According to r²SCAN, U$_3$Co$_2$Ga$_3$ in Cmcm, #63 has a net magnetic moment μ of 0.79 μB per atom.
According to GGA-PBE, YCuAl$_3$ in I4mm, #107 has a net magnetic moment μ of 0.00 μB per atom.
According to GGA-PBE, BaSrFe$_4$O$_8$ in P$\bar{3}$1m, #162 has a net magnetic moment μ of 0.00 μB per atom.
According to r²SCAN, MnCr$_2$V$_3$O$_6$(OH)$_6$ in P1, #1 has a net magnetic moment μ of 0.00 μB per atom.
At the r2SCAN+U level, KVTcO$_5$ in C2/c, #15 shows a net magnetic moment μ of 0.00 μB per atom.
According to r2SCAN+rVV10, LiAlC in P6$_3$mc, #186 has a net magnetic moment μ of 0.00 μB per atom.
At the r2SCAN+rVV10 level, 2H-barium manganite in P6$_3$/mmc, #194 shows a net magnetic moment μ of 0.00 μB per atom.
According to r2SCAN+rVV10, Rb2KVCl5 in P4/mmm has a net magnetic moment μ of 0.00 μB per atom.
Experiment gives Sr2FeMoO6 (double perovskite, I4/m) a saturation moment per atom of 0.3 μB (approximate, low temperature). According to r2SCAN+U, Sr2FeMoO6 in P21/c has a net magnetic moment μ of 0.40 μB per atom.
According to r2SCAN+rVV10, Zr$_2$Ti$_3$SiSb$_3$ in P6$_3$/mcm, #193 has a net magnetic moment μ of 0.00 μB per atom.
At the r2SCAN+rVV10 level, Ag(IO3)2 in P21 shows a net magnetic moment μ of 0.00 μB per atom.
According to GGA-PBE, NaNiCrF$_6$ in R3, #146 has a net magnetic moment μ of 0.00 μB per atom.
According to r²SCAN, Ti3MoAs2 in P21/m has a net magnetic moment μ of 0.00 μB per atom.
At the r²SCAN level, Mg$_3$B$_2$N$_4$ in Ibam, #72 shows a net magnetic moment μ of 0.00 μB per atom.
At the r²SCAN level, Ni$_3$InH in Pm$\bar{3}$m, #221 shows a net magnetic moment μ of 0.00 μB per atom.
According to r²SCAN, Ba$_2$BiNpO$_6$ in C2/m, #12 has a net magnetic moment μ of 0.00 μB per atom.